Within MS1, SiGe3N4O2 [P1] is found to have a formation energy referenced to the Cmc21 phases of Si2N2O and Ge2N2O of 2.041 meV per atom.